At the MEAM (force field) level, L10 NiPd (P4/mmm) (P4/mmm order with 67% unlike pairs) shows a cell volume per atom of 13.1 A^3/atom.

At the r2SCAN level, a free-standing 2D crystal of ordered W$_{0.5}$Mo$_{0.5}$Se$_{2}$ (+1% biaxial strain in its plane) shows an IP of 5.50 eV.